Formula, Symmetry, System, Method, Remark, Result
"coherent, periodic (001) multilayer of perovskite-phase SrTiO3 and SrSnO3", -, "period of 1 + 1 cation layers, stress-free P1 structure, a ≤ b in pseudocubic notation", PBEsol on r2SCAN+rVV10 geometries, this method missed its lab check; its symmetry isn't settled, optical permittivity along a 5.09; optical permittivity along b 5.10; optical permittivity along c 5.04
*CH3C(CH)CH2 + *O → *CH3C(CH)CH + *OH on Mo(110), -, -, optB88-vdW//rev-vdW-DF2, not checked against measurements, reaction energy (each species adsorbed separately) 0.69 eV
an adlayer of atomic Ni on Al/Ni-terminated NiAl(110), -, 0.94 nm² cell, rev-vdW-DF2, not checked against measurements; lies above a mixture of thinner and denser layers in rev-vdW-DF2, "mean formation energy per adsorbate (4.3 per nm², against Ni(s)) 0.66 eV; mean formation energy per adsorbate (8.5 per nm², against Ni(s)) 0.44 eV; mean formation energy per adsorbate (12.8 per nm², against Ni(s)) 0.32 eV"
sinoite (disilicon dinitride oxide), -, "v_{Si}, total spin moment of 0 μB in the 0 charge state and 1 μB in the -1 charge state, with a metastable structure in the -1 charge state", HISS, one charge is never the lowest (negative U), mass-weighted displacement ΔQ between the charge states (0/-1) 1.25 amu^½ Å; largest displacement of an atom between the charge states (0/-1) 0.11 Å
"atomic O adsorbed on Ru(0001), with a quarter layer of O in hcp hollows (2×2)", -, 0.99 adsorbates per nm², vdW-DF2, not checked against measurements; a bond of the surface opens, adsorption energy (negative if bound) -4.99 eV; adsorption energy (against half a free O2 molecule) -2.29 eV
bare (110) face of tungsten, -, "MoCl5 adsorbed on a full inhibitor layer of aniline (bound by aniline → C6H6N* + ½ H2; 2.0 per nm²), less one molecule per cell,, 10 Pa gas pressure, 1.48 nm² cell", transition-state theory on rev-vdW-DF2//r2SCAN+rVV10, not checked against measurements; with estimated vibrations, "log10 of the equilibrium fractional coverage by the intact molecule, ignoring reactions (400 °C) 0.0"
loss of Br⁻ from GaOBr on gas-phase electron attachment to leave neutral GaO, -, -, ωB97M-V//ωB97X-D3(BJ), not checked against measurements, thermochemical threshold energy at 0 K -0.24 eV
a free-standing (10-10) film of 6 cation layers cut from wurtzite (P63mc) ZnO, -, "2×1 cell, with 2 HCl taken up on each face per 34 Å² cell", one-shot HSE06 on r2SCAN+rVV10 orbitals and geometries, not checked against measurements, "surface energy (mean of both faces, relative to the crystal and free HCl at 0 K) -0.69 J/m²; energy relative to the bulk wurtzite (P63mc) phase and free HCl at 0 K -119.8 meV per cation; energy change from the bare film (per HCl taken up, negative if favorable) -1.777 eV"
defect complex of an oxygen vacancy and an added chlorine atom near the a-SiO2/a-InGaZnO4 heterointerface (model 2), -, "in the amorphous SiO2, 5.7 Å away from interface 1", HISS, one site in one model; not checked against measurements, "passivation reaction energy (negative if exothermic) exchanging atoms with Cl2 molecules (Fermi level at mid-gap of amorphous InGaZnO4) -1.42 eV; passivation reaction energy (negative if exothermic) from HCl, releasing 1/2 H2 (Fermi level at mid-gap of amorphous InGaZnO4) -0.40 eV"
Si(001) 2x1 (rest of the surface covered with Cl), -, "reaction GeH3Cl(g) → GeH3* + Cl* (dissociative adsorption) at the two atoms of one dimer (bare Si and bare Si), simulation box cross-sectional area: 2.36 nm2", r2SCAN+rVV10, "its k-points omit Γ, so the gap may be too wide", "highest occupied level of the slab (before the step, relative to vacuum) -6.07 eV; lowest unoccupied level of the slab (before the step, relative to vacuum) -4.90 eV"
gas-phase reaction Al(N(CH3)2)2(MeCp) → AlH(N(CH3)2)2 + cyclo[C(CH2)CHCHCHCH], -, -, optB88-vdW//PBE0-D3(BJ), not checked against measurements, reaction enthalpy at 298 K 142.9 kJ/mol
the reaction SiH4* → SiH3* + H* on Si-terminated C54-TiSi2(111) precovered with 8.8 Si per nm², -, 1.36 nm² cell, harmonic transition-state theory on rev-vdW-DF2, this method missed its lab check on clean surfaces' barriers, "log10 of the forward rate constant in s⁻¹ (200 °C) 2.2; log10 of the forward rate constant in s⁻¹ (300 °C) 3.8; log10 of the forward rate constant in s⁻¹ (400 °C) 5.0; log10 of the backward rate constant in s⁻¹ (300 °C, per site at unit coverages) 0.1; log10 of the reaction probability per collision from the gas (300 °C) -8.1"
Al2O3/As-terminated GaAs(001), -, O atom (bonded to 3 Al at 1.71 to 1.91 Å; 1.9 Å into the amorphous Al2O3 from the interface) in a stack, HSE06 ΔSCF, atoms' shifts narrowly missed their lab check; one small model of the interface, core-level O 1s binding-energy shift (relative to the mean line inside the amorphous Al2O3) -0.56 eV
amorphous In-Zn mixed oxide with a molar In-to-Zn ratio of 1:3, -, "O atom (neighbours Zn at 1.92 Å (which has 3 O), Zn at 1.98 Å (4 O), In at 2.15 Å (6 O); 2.23 Å from the defect) at an O vacancy holding one H (charge -1; as H on metal; the missing O was bonded to 1 In and 3 Zn; nearest metals Zn at 1.5 Å, Zn at 1.7 Å, Zn at 1.8 Å, Zn at 2.6 Å and Zn at 2.9 Å)", HSE06 ΔSCF on r2SCAN geometries, "not checked against measurements; a learned potential made the glass; metals trap two of the electrons, and in HSE06 such forms are almost never as stable as charge +1; without the cell's charged background, about 0.2 eV higher per unit of positive charge", core-level O 1s binding-energy shift (relative to its element's mean in the defect-free film) -0.76 eV
an O vacancy near the interface of Al2O3 on cation-terminated In0.5Ga0.5As(001), -, "0.0 Å into the amorphous Al2O3 from interface 2, the lower cation-terminated (001) face of In0.5Ga0.5As against Al2O3, at a site bonded to 1 Al + 1 Ga + 1 In", TASK, one site in one model; one charge is only metastable; not converged with the cell's size; a lower structure may be missing; the same calculation in HSE06 missed its lab check, transition level above valence band of In0.5Ga0.5As (+2/0) 0.91 eV
hexagonal pentatitanium trisilicide, "P63/mcm, hexagonal", Al_{Si}, r2SCAN, not checked against measurements, solution energy (against bulk Al and bulk Si) 1.37 eV